| formula | space group | functional | magnetic moment [μB/atom] |
|---|---|---|---|
| TiVC₂ | R3̄m | DFT-r2SCAN | 0.00 |